Computed values

| Formula | System | Method | Remark | Result |
|---|---|---|---|---|
| SiO2(101) (α-cristobalite, 4.9 single silanols/nm²) | cell's unreacted O-H bonds (5, held in place) around the step O-H* + InMe3 → O-InMe2* + CH4, cell area 1.6 nm² | PBEsol Born charges | not checked against measurements; the product may have lower forms; rough, from few k-points | post-reaction IR intensity summed over their stretching modes, with the field perpendicular to the surface 26 km/mol |
| in-layer Ni interstitial defect in free-standing ML 2H-MoSe2 | - | rev-vdW-DF2 | the same atoms are lower as another defect; not checked against measurements | E_f(q = 0), μ_Ni = μ(fcc Ni) 2.26 eV |